Computed values

the scandium zinc aluminum germanide Sc3ZnAl7Ge (space group No. 63) was studied in r2SCAN, where its intrinsic resistivity at 300 K equals 22 μΩ cm. Lu2Sc2C3 (space group I213) was studied in r2SCAN, where its V/N equals 15 Å3/atom. beta-NaVO3 was studied in r2SCAN+rVV10, where its formation enthalpy equals -2.5 eV/atom. When NaVO3 (C2/c) is measured, the formation enthalpy is -1145.8 kJ/mol (298 K). the hafnium zirconium nitride HfZrN2 (space group No. 123) was studied in r2SCAN, where its theoretical E_gap equals 0.0 eV. the strontium nickel hydride Sr8Ni7H24 (space group No. 164) was studied in r2SCAN, where its chroma equals 10, its L* equals 45, its redness (a*) equals 3, its b* value equals -10, its plasma energy (minimum over polarisation directions) equals 0.34 eV and its ωp,mid/ωp,max (principal values) equals 0.53. TbNi2Al3 (space group P6/mmm) was studied in r2SCAN, where its formation enthalpy equals -0.7 eV/atom. Within r2SCAN, PtSi2P2 (space group No. 15) is found to have a B0 of 135 GPa. Within r2SCAN, the strontium lanthanum carbide SrLaC4 (space group No. 74) is found to have a mass density of 4.27 g/cm^3, a cohesive energy (E_coh) of 6.24 eV/atom and a DOS at the Fermi level of 0.19 per eV per atom. Ta2Ru4CdSn (space group P4/mmm) was studied in HSE06, where its theoretical E_gap equals 0.2 eV. Within r2SCAN, Ra2SiSb4 (space group No. 122) is found to have a mass density of 5.99 g/cm^3, an energy above the convex hull of competing phases of 52 meV per atom and a cohesive energy (E_coh) of 3.18 eV/atom. Within Boltzmann equation in the hybrid HSE06, the silver gold sulfide Ag3Au5S4 (space group No. 166) (temperature: 300) is found to have an average frequency-normalised phonon broadening at 300 K at the HSE06 level of 11.9 %. the bismuth oxide Bi2O3 (space group No. 217) was studied in r2SCAN, of the electrons alone, at long wavelengths, where its refractive index anisotropy (Δn) equals 0.000 and its refractive index n equals 2.752. In experiments on Bi2O3 (α (bismite), P21/c), the refractive index is 2.42 (at 589 nm). Ba4Ti4(CN2)F22 (space group P-1) was studied in r2SCANh, where its V/N equals 14 Å3/atom. Li3Zr3Rh3Sn2Si (space group Imm2) was studied in r2SCAN+rVV10, where its theoretical E_gap equals 1.6 eV. Within r2SCAN, the La-Mg-Bi compound La2MgBi (space group No. 225) is found to have a mass density of 6.66 g/cm^3, an energy above the convex hull of competing phases of 244 meV per atom, a cohesive energy (E_coh) of 3.45 eV/atom and a DOS at the Fermi level of 0.97 per eV per atom. ZrBeAl (space group P-6m2) was studied in r2SCAN+rVV10, where its magnetic moment per atom equals 0.0 μB/atom. Within r2SCAN, the Eu-Cu-In compound Eu2Cu9In8 (space group No. 166) is found to have a formation enthalpy of -0.2 eV/atom. the scandium oxide Sc6O5 (space group No. 12) was studied in anisotropic Eliashberg theory in PBEsol, where its Tc (aniso. Eliashberg) equals 2.3 K. Within r2SCAN, the lithium nickel iridium hydride Li2Ni6IrH9 (space group No. 162) is found to have a mass density of 7.89 g/cm^3, an energy above the convex hull of competing phases of 94 meV per atom, a cohesive energy (E_coh) of 3.40 eV/atom and a DOS at the Fermi level of 0.25 per eV per atom. Within r2SCAN, the tantalum chromium iron antimonide Ta7CrFe8Sb8 (space group No. 216) is found to have a V/N of 17 Å3/atom. Within DD-r2SCANH with spin-orbit coupling, ZnGeTeO6 (space group No. 150) is found to have a theoretical E_gap of 4.8 eV. Within r2SCAN+U, the hafnium tungsten oxide HfW3O8 (space group No. 156) (temperature: 300, grain: 50) is found to have a κL along c at 300 K (r2SCAN+U, phonon BTE) of 12.03 W/mK and a normalised phonon thermal conductivity κph/κph,bulk at grain size d = 50 nm and T = 300 K (r2SCAN+U) of 40 %. the lithium copper titanium oxide LiCuTiO3 (space group No. 161) was studied in r2SCAN, where its ion-clamped dielectric constant (r²SCAN) equals 6.90. Within r2SCAN, the tantalum rhenium boride Ta7Re4B4 (space group No. 71) is found to have a G of 192 GPa and an E of 475 GPa.